Calculated properties

With PBE, we obtain for Ba2O9SrTi3 (#25) a lattice constant a of 3.964 Å, a lattice constant b of 11.89 Å, a lattice constant c of 4.135 Å, a density of 5.536 g/cm³, a mean distance to the nearest neighbour of 2.075 Å and a shortest distance from Ba to its first shell of neighbours of 2.793 Å.
Calculations on BiI2S2Sb (#31) (ε_[100] = +1.5%, uniaxial) with PBE+D3(BJ) yield a lattice constant a of 4.162 Å, a lattice constant b of 8.416 Å, a lattice constant c of 10.10 Å, a density of 6.090 g/cm³, a mean distance to the nearest neighbour of 2.770 Å and a shortest distance from Bi to its first shell of neighbours of 2.640 Å.